Simulation summary

compound, system, theory, remark, result
cyclo[CH(SiH3)CHCHCHCH] adsorbate on the Mo/Si-terminated (110) surface of the tetragonal polymorph of MoSi2, -, rev-vdW-DF2, "some starts fell apart, so it may be short-lived", d_max(C-C) within the adsorbate 1.54 Å
Ir(hfac)(CO)2 adsorbed on Ir(111) precovered with 23.0 B per nm², "1.61 nm² cell, hfac: hexafluoroacetylacetonate", rev-vdW-DF2, "the surface itself rearranges; the layer rearranges into a higher form than its reference, and a lower one may exist; the layer has a lower arrangement that the search missed; the search may have missed a lower arrangement of the layer", d_max(C-C) within the adsorbate 1.54 Å; maximum C-F bond length within the adsorbate 1.36 Å
Cu(cyclo[CCHCHCHCH])(P(CH3)3) adsorbed on Al/Cu-terminated η2-CuAl(001) (axes b < c < a), -, rev-vdW-DF2, -, d_max(C-C) within the adsorbate 1.49 Å